Compound, Space group, Case, Functional, Result
CoMgV4O8, F-43m, same cell size and shape as CoMgCr4O8, DFT-PBEsol, mean distance to the nearest neighbour 1.939 Å; mean distance from the V site to its 6 nearest neighbours 2.012 Å
HfTa5C6, C2/m, +1.5% shear deformation between [010] and [001], DFT-PBE, mean distance to the nearest neighbour 2.233 Å; shortest distance from Hf to its first shell of neighbours 2.273 Å; longest distance from Hf to its first shell of neighbours 2.293 Å
ordered W0.25Mo0.75, P2/m, "uniaxial ε_[100] = +4.5%, ε_⊥ = 0", DFT-PBEsol, mean distance to the nearest neighbour 2.724 Å; shortest distance from Mo to its first shell of neighbours 2.722 Å; longest distance from Mo to its first shell of neighbours 2.835 Å
RuRhCo2Al4, Pmm2, "+1.5% uniaxial strain along [001], other dimensions held", DFT-PBEsol, mean distance to the nearest neighbour 2.490 Å; shortest distance from Co to its first shell of neighbours 2.441 Å; longest distance from Co to its first shell of neighbours 2.937 Å